We ran r²SCAN+rVV10 on rescaled rev-vdW-DF2 geometries on inward diffusion of B at the Pt(111) surface (2.1 B atoms/nm², from its most stable site on the surface to that up to 2.15 Å deep) (remark: not checked against measurements) and found that its overall ΔE‡ (no ZPE correction) is 0.00 eV. When the gas-phase dissociative electron attachment e⁻ + InMePh → InMe⁻ + Ph is calculated with CCSD(T)//ωB97X-D3(BJ) (remark: not checked against measurements), the thermochemical threshold E<sub>th</sub>(0 K) is 1.39 eV.